Calculated properties

compound & symmetry & system & theory & remark & result \\
\hline
gas-phase ion-pair formation e⁻ + AlMe(SH) → AlMe⁺ + SH⁻ + e⁻ & - & - & B2GP-PLYP-D3(BJ)//ωB97X-D3(BJ) & not checked against measurements & thermodynamic energy threshold E$_{thr}$ at 0 K 8.07 eV \\
wurtzite InN & P63mc & interstitial Ta & r²SCAN with HSE06 band edges + a hydrogenic model with r²SCAN's band mass & an unsure finite-size correction; a lower state may be missing; spin-orbit coupling matters here, and is left out; less sure for a partly filled d or f shell; this method missed its lab check & trap level E$_{t}$ − E$_{v}$ (+5/+4) 0.55 eV; trap depth E$_{c}$ − E$_{t}$ (+5/+4) 0.13 eV; trap level E$_{t}$ − E$_{v}$ (+4/+3) 0.59 eV; trap depth E$_{c}$ − E$_{t}$ (+4/+3) 0.09 eV; trap level E$_{t}$ − E$_{v}$ (+3/+2) 0.63 eV; trap depth E$_{c}$ − E$_{t}$ (+3/+2) 0.05 eV \\